compound	space group	system	functional	remark	result
hydrogen interstitial (H_i) in amorphous In-Zn oxide with In:Zn = 1:3	-	number of atoms: 153, sample index: 7, Fermi level: CBM, reference: ½H2	DFT (r2SCAN)	a learned potential made the glass; the activation energy is too high, to judge by measurements	E_form,min + E_mig (long-range), charge +1 -0.26 eV
ordered GeSe0.25S0.75	P-1, triclinic	Pb dopant on a Ge site (Pb_Ge), ordered alloy, Wyckoff site 2i with 3 S neighbors at an average distance of 2.44 Å, chemical potentials of the pure elements	rev-vdW-DF2 with HSE06 band edges	not checked against measurements	formation energy (EF = Eg/2) -0.31 eV; equilibrium charge state for a mid-gap Fermi level 0.00 e
amorphous Ga-Zn oxide (Ga:Zn = 1:5)	-	O atom (neighbours Zn at 1.91 Å (which has 4 O), Zn at 1.97 Å (4 O), Zn at 1.99 Å (4 O), Zn at 2.05 Å (5 O)), defect-free, quenched sample 1, 1 eV broadening, energy scale calibrated to ZnO's measured peak	r²SCAN with a full core hole	not checked against measurements; a learned potential made the glass	absolute height of the 1st of 2 peaks in the oxygen K-edge absorption spectrum 0.86 Mb; O K-edge XAS intensity at the top of peak 2 of 2 (as a cross section) 1.24 Mb
C2H5-precovered (3.7 nm⁻²), Al-terminated RuAl(100) with adsorbed RuCl2(CO)3	-	slab area 1.07 × 10⁻¹⁴ cm² per cell	RPBE//rev-vdW-DF2	the same calculation in rev-vdW-DF2 missed its lab check on clean surfaces; the layer rearranges into a higher form than its reference, and a lower one may exist; an adsorbed state may be short-lived; it may split as it lands; it binds differently on the clean surface	adsorption energy penalty vs. the clean surface (positive = weaker binding) 1.97 eV
bare Ta(110)	-	ordered monolayer of the sulfonic acid C12H26O3S (R-SO3H → RSO3* + ½ H2, R = dodecyl), 5.21 molecules per nm², 2 per cell	rev-vdW-DF2	not checked against measurements	average reaction energy per adsorbate (uncoated surface and gas as reference, negative = favourable) -3.31 eV; monolayer formation energy per unit area from the uncoated surface and the gas (negative if favourable) -17.3 eV/nm²; substrate workfunction (WF) before SAM deposition 5.02 eV
gas-phase dissociative electron attachment e⁻ + TeMe(NHtBu) → TeMe + NHtBu⁻	-	-	PBE0-D3(BJ)//ωB97X-D3(BJ)	not checked against measurements	thermochemical threshold at 0 K 1.36 eV
bare GaN(10-10)	-	C atom (bonded to H and 2 C; C-C 1.38 to 1.41 Å) of intact adsorbed Pt(MeCp)Me3, coverage 1.01 per nm²	r²SCAN ΔSCF on r²SCAN+rVV10 geometries	not checked against measurements; partly dissociated, with a bond stretched by over 18%; at best metastable, as a reacted form is lower	core-level C 1s binding-energy shift (relative to C bonded to H, 2 C and Pt in gaseous Pt(MeCp)Me3, 1.42, 1.43 and 2.33 Å from its heavy neighbours) -0.97 eV; initial-state part of the C 1s shift (relative to C bonded to H, 2 C and Pt in gaseous Pt(MeCp)Me3, 1.42, 1.43 and 2.33 Å from its heavy neighbours) 0.12 eV; final-state (screening) part of the C 1s shift (relative to C bonded to H, 2 C and Pt in gaseous Pt(MeCp)Me3, 1.42, 1.43 and 2.33 Å from its heavy neighbours) -1.09 eV
Si(111), with one H on each top Si atom	-	etch step (*Si)3Si• + IF5(g) → (*Si)3SiF + IF4(g) (the dangling bond taking F from IF5), 1.15 nm² cell	rev-vdW-DF2//r²SCAN+rVV10	not checked against measurements; a state is metallic, and so sensitive to the k-mesh	final-state energy relative to the separated reactants (products still adsorbed) -2.72 eV; E_des of the gaseous product 0.80 eV